DFT results

Calculations on the reaction AsH3(g) → AsH2* + H* (dissociative adsorption; AsH2 goes to the Ga rest atom and H to the Ga adatom) at an adatom and the nearest rest atom (bare Ga and bare Ga) on clean GaN(0001)-(2×2) surface with Ga adatoms (A = 1.05 nm² per surface cell) with HSE06-D3(BJ)//r2SCAN+rVV10 (remark: not checked against measurements) yield a ΔE_ads before reaction (negative if bound) of -1.29 eV and an E(product) − E(separated reactants) of -2.03 eV. Calculations on V_O near the Al2SiO5/GaN(0001) interface (2.6 Å inside the a-Al2SiO5 layer, measured from interface 1 with the Ga-face (0001) of GaN, site bonded to 2 Si atoms) with HISS (remark: one site in one model; a nearby site is lower; a lower state of another sort isn't counted; includes a wider rearrangement of the stack; not converged with the cell's size; a lower structure may be missing; the same calculation in HSE06 missed its lab check) yield a disproportionation energy U_eff for 2 D^q → D^(q+1) + D^(q−1), q = +1 of -0.15 eV.